DFT results

Pd2InAl [P4/mmm]; DFT (LDA) (remark: doubtful: it includes the strain energy of another functional's geometry); heat of formation: -0.73 eV/atom
FrInO<sub>2</sub> [I-42d, #122], neutral In vacancy (VIn), 32-atom cell; DFT-r2SCAN; total spin magnetic moment of the cell: 3 Bohr magnetons; highest spin magnetic moment among all atomic sites: 0.660 Bohr magnetons
Zr2Ge [I4/mmm], (100) surface, 5.8 Å film; DFT-PBEsol; surface energy per unit area: 1.99 J/m²
TaNb7AsP7 [P2], neutral Nb vacancy (site 1 of 5), 32-atom cell, from the pure elements; r²SCAN+SOC (remark: doubtful: it includes the strain energy of another functional's geometry); defect formation enthalpy ΔH<sub>f</sub>: 4.74 eV